{"formula": "Te2As2S", "sg": "C2/m", "case": "+2.4% biaxial strain in the (100) plane, other dimensions held", "xc": "PBE+D3(BJ)", "elastic strain energy [meV per atom]": 8.781, "average in-plane stress (tensile positive) [GPa]": 2.414}